Simulation summary

Task: estimate the DFT (r2SCAN) result for the Σ27 (115)[1-10] symmetric tilt grain boundary in rock-salt HfN (remark: not checked against measurements).
Answer: grain boundary energy 1.75 J/m² and excess volume per area 0.69 Å

Q: What does DD-PBE0 on HSE06 geometries give for interstitial H next to interstitial H in alpha-quartz SiO2 in P3221 (charge -1, spin 1/2, about C2 symmetry, nucleus: H with 1 H at 1.39 Å and 1 Si at 1.63 Å, part of the defect and with the most spin, mean of 2 alike) (remark: this charge is never the stable one)?
A: The isotropic ¹H hyperfine coupling a is 681 MHz, the axial ¹H hyperfine coupling b (A∥ = a + 2b) is 7.23 MHz and the net spin on the atom (in its Voronoi cell) is 0.408 electrons.

Task: estimate the DFT (r2SCAN) result for an O atom (bonded to 1 Ga and 3 Zn; 2.85 Å from the defect) at interstitial H (charge -1; as H on metal; nearest metals Zn at 1.6 Å, In at 2.5 Å, Zn at 2.7 Å, Zn at 3.0 Å and In at 3.1 Å) in low-density amorphous structure of InGaZnO4 at 4.75 grams per cubic centimetre (remark: not checked against measurements; a learned potential made the glass; usually not the lowest form at this charge; includes a lasting rearrangement of the glass; without the cell's charged background, about 0.2 eV higher per unit of positive charge; with the core hole its sign may differ).
Answer: initial-state O 1s binding-energy shift (relative to its element's mean in the defect-free film) 0.38 eV and initial-state O 1s binding-energy shift (relative to the same atom without the defect) 0.08 eV

Task: estimate the r2SCAN+rVV10 result for Ir_2/ML-WS2 (ML = monolayer) (remark: this method missed its lab check; reactions weren't searched for, so a lower one may exist).
Answer: energy of a form that breaks surface bonds, relative to the lowest intact form -2.17 eV

Q: What does HISS give for an O vacancy near the interface of SiO2 on the polar faces of GaN (2.7 Å into the amorphous SiO2 from interface 2, the N face, (000-1), of GaN against SiO2, at a site bonded to 2 Si) (remark: one site in one model; a metastable level in HSE06; the same calculation in HSE06 missed its lab check)?
A: The transition level above valence band of GaN (+1/0) is 2.99 eV.

Q: What does rev-vdW-DF2 give for subsurface interstitial O under the Cu(111) surface (2.0 O atoms/nm², most stable site 2.15 to 4.3 Å deep)?
A: The vibrational frequency of O in the fixed host (lowest of three modes) is 378 cm⁻¹, the vibrational frequency of O in the fixed host (middle of three modes) is 382 cm⁻¹ and the vibrational frequency of O in the fixed host (highest of three modes) is 398 cm⁻¹.

Task: estimate the ωB97M-V/SMD//B3LYP-D4 result for the first intermediate in the aqueous cleavage of the Ga-O bond of [Ga(OH)3-OSi(OH)3]⁻ (a cluster model of a silicate of Ga) by HF with H3O⁺ (3 further explicit waters, etchant at 1 mol/L, its parts already together, a path on which the metal first binds the new group; at this point: with the bond whole and a new group other than water on the metal).
Answer: Ga-O Wiberg bond order (bond to the leaving group) 0.60, intrinsic atomic orbital charge on the central Ga 1.38 e, intrinsic atomic orbital charge on the leaving O -1.02 e and Ga-F Wiberg bond order (new bond) 0.56

Q: What does harmonic transition-state theory on r2SCAN+rVV10//rev-vdW-DF2 give for decomposition of adsorbed CHCCHCHC to adsorbed CCHCHC and adsorbed CH on the Ir(111) surface (remark: the same calculation in rev-vdW-DF2 missed its lab check on barriers; no saddle, as the path falls straight to the products)?
A: The log10 of the forward rate constant in s⁻¹ (200 °C) is 3.2, the log10 of the forward rate constant in s⁻¹ (300 °C) is 4.9, the log10 of the forward rate constant in s⁻¹ (400 °C) is 6.1 and the log10 of the backward rate constant in s⁻¹ (300 °C, per site at unit coverages) is -1.0.

Q: What does LAK on r2SCAN geometries give for an H atom (neighbours Ga at 1.56 Å (which has 3 O), Ga at 2.08 Å (4 O); nearest O at 2.39 and 2.51 Å) at an O vacancy holding one H (charge +1; as H on metal; the missing O was bonded to 2 In and 2 Ga; nearest metals In at 2.2 Å, Ga at 2.4 Å, Ga at 2.4 Å, In at 2.8 Å and Ga at 3.4 Å) in amorphous In-Ga oxide (In:Ga = 1:1) (remark: such values missed their lab check, which had only other elements; a learned potential made the glass)?
A: The quadrupole coupling C_Q of ²H is 0.080 MHz and the field-gradient asymmetry η is 0.20.

Q: What does r2SCAN with semicore states give for an O atom (bonded to 1 Ga and 2 Zn at 1.83 to 2.00 Å) in amorphous ternary oxide containing gallium and zinc in a mole ratio of 1 to 5 (defect-free quenched configuration #2) (remark: such values missed their lab check; a learned potential made the glass)?
A: The quadrupole coupling C_Q of ¹⁷O is 4.92 MHz.

Q: What does r2SCAN-D4//ωB97X-D3(BJ) give for the electron-induced dipolar dissociation of gaseous YI2(OH) into YI2⁺ and OH⁻ (remark: not checked against measurements)?
A: The thermochemical threshold energy at 0 K is 10.31 eV.

Q: What does HSE06 on r2SCAN geometries give for an In atom (bonded to 6 O at 2.09 to 2.46 Å) in amorphous ternary oxide containing indium and gallium in a mole ratio of 2 to 1 (defect-free quenched configuration #1) (remark: such values missed their lab check, which had only other elements; a learned potential made the glass)?
A: The quadrupole coupling C_Q of ¹¹⁵In is 292 MHz.

Q: What does ωB97M-V//ωB97X-D3(BJ) give for the reactant-complex minimum on the gas-phase potential energy surface for Al(CH3)3 + SiH(NH2)3 → AlH(CH3)2 + Si(CH3)(NH2)3 (singlet; second reactant: a molecular model of a hydride on nitride; surface modeled: silicon nitride) (remark: not checked against measurements)?
A: The enthalpy at 298 K relative to the separated reactants is -95.6 kJ/mol.

Q: What does transition-state theory on ωB97M-V//r2SCAN+rVV10 give for butanethiol adsorbed on hydroxylated monoclinic ZrO2(-111), with 4.5 bridging OH per nm² (1.33 nm² cell, gas at 10 Pa) (remark: not checked against measurements; includes a rearrangement of the surface)?
A: The log10 of the equilibrium fractional coverage by the intact molecule, ignoring reactions (250 °C) is -3.6.

Q: What does harmonic transition-state theory on rev-vdW-DF2 give for Ni–ring bond cleavage on Si-terminated NiSi2(111) (Ni(cyclo[CCHCHCHCH])(NO)* → Ni(NO)* + cyclo[CCHCHCHCH]*) (remark: this method missed its lab check on barriers)?
A: The log10 of the forward rate constant in s⁻¹ (200 °C) is 0.3, the log10 of the forward rate constant in s⁻¹ (300 °C) is 3.1, the log10 of the forward rate constant in s⁻¹ (400 °C) is 5.0 and the log10 of the backward rate constant in s⁻¹ (300 °C, per site at unit coverages) is 4.9.

Q: What does r2SCAN+rVV10//rev-vdW-DF2 give for the decomposition of surface-bound Nb(CO)4 to surface-bound Nb(CO)3 and CO on silicon-terminated NbSi2(10-12) (remark: the same calculation in rev-vdW-DF2 missed its lab check; the surface itself rearranges)?
A: The activation barrier from the adsorbed reactant is 0.65 eV.